cubic Si(110) with a tetragonal AgInTe2(001) overlayer, lattice match 4 by r2SCAN+rVV10 with HSE06 band edges → ΔEv (AgInTe2 relative to Si) 0.168 eV, ΔEc (AgInTe2 relative to Si) -0.151 eV
R-3m CuGaO2(11-20) on Pnma CaH2(001) by r2SCAN+rVV10 → interface separation energy 1.22 J/m2, shortest nearest-neighbour distance across the interface 1.59 Å, interface dipole Δ 1.27 eV
1L-InOBr/1L-phosphorene by HSE06 with r2SCAN's spin-orbit shift → theoretical band gap of phosphorene 1.55 eV, theoretical band gap of InOBr 3.65 eV
cubic CdSe(110) covered by orthorhombic CsS(101) by r2SCAN+rVV10 → interface separation energy 0.506 J/m2, shortest nearest-neighbour distance across the interface 2.58 Å, interface dipole Δ -2.56 eV
rhombohedral NaBiO3(0001) with a rhombohedral Sb2Te3(0001) overlayer by r2SCAN+rVV10 with HSE06 band edges → ΔEv (Sb2Te3 relative to NaBiO3) 2.68 eV, ΔEc (Sb2Te3 relative to NaBiO3) 0.258 eV
1L-MoSeTe/1L-HfS2 by r2SCAN+rVV10 with HSE06 band edges (remark: unreliable, as it has next to no gap) → ΔEc (MoSeTe relative to HfS2) 1.33 eV
cubic Au(110)/rhombohedral KTbS2(10-14) stack by r2SCAN+rVV10 with HSE06 band edges (remark: this method failed a lab check: a barrier's change between two metals on one substrate; 4f levels left out) → Schottky barrier Φn 1.06 eV, Schottky barrier Φp 2.08 eV
In0.8125Ga0.1875As0.8125Sb0.1875/InAs on Al0.875Ga0.125Sb(001) by HSE06 with spin–orbit coupling → ΔEc (InAs relative to In0.8125Ga0.1875As0.8125Sb0.1875) -0.0374 eV, ΔEv (In0.8125Ga0.1875As0.8125Sb0.1875 relative to InAs) 0.150 eV, theoretical band gap of In0.8125Ga0.1875As0.8125Sb0.1875 0.0743 eV, theoretical band gap of InAs 0.187 eV